DFT results

With PBEsol+DMFT, we obtain for BaCuMnSe₃ (barium copper manganese selenide) (No. 63) a highest long-lived on-site d-electron moment in the paramagnetic (PM) phase of 4.042 μ_B and a largest instantaneous d-shell moment m_inst of 4.145 μ_B.

Calculations on a neutral K-on-Rb antisite in Rb2K2OBr2 (I4/mmm) (35-atom cell, from the pure elements) with HSE06 hybrid DFT (remark: doubtful: it includes the strain energy of another functional's geometry) yield an E_form of 0.00 eV.

With r2SCAN meta-GGA, we obtain for strontium carbonate (SrCO₃) (No. 155) a length of lattice vector a of 5.158 Å, a c-axis lattice parameter of 9.464 Å, a density ρ of 3.373 g/cc, an average nearest-neighbor distance of 1.538 Å and an average distance from Sr to its 6 nearest neighbors of 2.522 Å. In experiments on SrCO3 (Pnma), the density is 3.7 g/cm³ (288 to 298 K).

Calculations on substitutional Pb on the Al site in intermetallic Zr₂ZnAl (No. 139) (substitution level 1/8) with HISS yield an electronic density of states near the Fermi level (within about 0.4 eV) of 0.575 states/eV per atom.

With HSE06 hybrid DFT, we obtain for substitutional Hf on the Ta site in intermetallic MgTaRh₂ (No. 123) (substitution level 1/8) an electronic density of states near the Fermi level (within about 0.4 eV) of 0.470 states/eV per atom.

Calculations on a neutral Sb vacancy defect in Rb₃K₂AgSb₂ (rubidium potassium silver antimonide) (No. 166) (32-atom supercell) with r2SCAN meta-GGA yield a total spin moment per cell of 1.001 μ_B and a max. atomic spin moment m_s of 0.024 μ_B.

Calculations on substitutional Ni on the Ag site (site 1 of 3) in intermetallic PdAu₂Ag₅ (No. 55) (5% Ni doping) with r2SCAN meta-GGA yield an electronic density of states near the Fermi level (within about 0.4 eV) of 0.326 states/eV per atom.

With r2SCAN meta-GGA, we obtain for Hg₂SnGeAs₄ (No. 42) a volume per atom of 27.0 Å3/atom.

With HSE06 hybrid DFT, we obtain for the (110) facet of intermetallic Sc₄Zr₅ (No. 139) (d_slab = 6.7 Å) a calculated electronic band gap of 0.00 eV.

Calculations on the (112̄0) facet of BaLaPd₂Sb₂ (barium lanthanum palladium antimonide) (No. 164) (d_slab = 4.6 Å) with r2SCAN+SOC yield an electronic density of states near the Fermi level (within about 0.2 eV) of 1.177 states/eV per atom.

Calculations on intermetallic Fe₅Pt₄Ni₇ (No. 47) with DFT (PBEsol) yield an electronic density of states near the Fermi level (within about 0.4 eV) of 0.903 states/eV per atom, a spin polarization near E_F of -46.11 % and a max. atomic spin moment m_s of 3.017 μ_B.

Calculations on a nanosheet of NiV₂F₁₂ (nickel vanadium fluoride) (No. 2) (1-layer slab) with rVV10 yield an ionization energy of 8.20 eV.

Calculations on substitutional I on the Te site in LaBiTe (lanthanum bismuth telluride) (No. 129) (substitution level 1/8) with PET-OMAD-S (machine-learned potential) yield a substitution energy of -0.38 eV.

With r2SCAN meta-GGA, we obtain for a neutral Te interstitial in Pd2Te3 (P-3m1) (30-atom cell) an electronic density of states near the Fermi level (within about 0.4 eV) of 0.512 states/eV per atom.

With DFT (PBEsol), we obtain for intermetallic TiPd₇Cu₄ (No. 164) a formation energy per atom of -0.22 eV per atom.

With PBEsol+DMFT, we obtain for intermetallic MnNiZn₆ (No. 123) a highest long-lived on-site d-electron moment in the paramagnetic (PM) phase of 2.704 μ_B and a largest instantaneous d-shell moment m_inst of 2.994 μ_B.

With r2SCAN meta-GGA, we obtain for the (100) surface of CaPd2PAs (I4mm) (4.2 Å film) an electronic density of states near the Fermi level (within about 0.2 eV) of 0.314 states/eV per atom.

Calculations on a (110) thin film of intermetallic Ti₂NbRu₃ (≈9-Å-thick layer, film plane {110} in the underlying cubic frame, outermost Ru exchanged for Al) with DFT (PBEsol) yield an average nearest-neighbor distance of 2.610 Å, a thickness d from the bottommost to the topmost atom of 7.265 Å and a shortest interatomic distance between a substituted site and the remainder of the film of 2.676 Å.

With HSE06 hybrid DFT, we obtain for the (101̄1) facet of intermetallic Mg₈ScPt₆ (No. 148) (d_slab = 12.3 Å) a calculated electronic band gap of 0.00 eV.

With DFT (PBEsol), we obtain for the (001) facet of Pd₄As (palladium arsenide) (No. 114) (d_slab = 5.7 Å) an electronic density of states near the Fermi level (within about 0.2 eV) of 0.576 states/eV per atom.

With HSE06 hybrid DFT, we obtain for Y₃Rh₉Sn₃Si₂ (yttrium rhodium tin silicide) (No. 189) an electronic density of states near the Fermi level (within about 0.4 eV) of 0.190 states/eV per atom.

With vdW-DF-cx, we obtain for the neutral Br self-interstitial in Ba₄PtPdBr₂ (barium platinum palladium bromide) (No. 10) (32-atom simulation cell, with respect to the elemental phases) (remark: doubtful: it includes the strain energy of another functional's geometry) an E_form of -2.71 eV.

With DFT (PBEsol), we obtain for the (112̄0) facet of intermetallic AuSn₂Bi (No. 160) (d_slab = 6.4 Å) (remark: doubtful) an electronic density of states near the Fermi level (within about 0.2 eV) of 0.447 states/eV per atom.

Calculations on the (11-20) surface of BaNiCu2 (R3m) (6.3 Å film) with r2SCAN meta-GGA yield an average nearest-neighbor distance of 2.483 Å, a film thickness t from the outermost nuclear positions of 5.072 Å and a shortest interatomic contact of 2.334 Å.

Calculations on a sheet of TiSn4S9Se (Cm) (1 layer) with EV93 yield an ionization energy of 5.84 eV.

With HSEsol, we obtain for the (110) facet of intermetallic V₄Cr₅ (No. 139) (d_slab = 12.2 Å) (remark: doubtful: it includes the strain energy of another functional's geometry) a surface energy γ of 3.38 J m-2.

With DFT (PBEsol), we obtain for RbCrCl3 (C2/c) (remark: not the ground state) a calculated max. energy gap near E_F of 0.457 eV and a calculated E_LUMO − E_HOMO of 0.457 eV.

Calculations on Mg₂Y₄MnCrB₂ (No. 139) with r2SCAN meta-GGA yield an isotropic aggregate V_S of 3.486 km/s and a θ_D from the mean sound velocity of 408.0 K.

With rMS-RPBEl, we obtain for the (100) facet of Hg₂ZnS₃ (mercury zinc sulfide) (No. 36) (d_slab = 6.0 Å) an electron affinity (EA) of 3.90 eV.

With rSCAN, we obtain for substitutional Hf on the Zr site in intermetallic ZrGaAl₂ (No. 123) (substitution level 1/8) an electronic density of states near the Fermi level (within about 0.4 eV) of 0.418 states/eV per atom.

Calculations on a neutral Si-on-Pt antisite (site 2 of 3) in Ca2MgPt4Si3 (P-4m2) (30-atom cell) with DFT (PBEsol) yield an electronic density of states near the Fermi level (within about 0.4 eV) of 0.468 states/eV per atom.

With CAM-B3LYP, we obtain for RaIn2P2 (P63/mmc) a calculated max. energy gap near E_F of 2.675 eV and a calculated E_LUMO − E_HOMO of 2.675 eV.